At the SevenNet-0+D3(BJ) (machine-learned potential) level, AgGaP<sub>2</sub>Se<sub>5</sub>S [P1, No. 1] (remark: without LO-TO splitting) shows a highest Γ-point phonon frequency of 465 1/cm.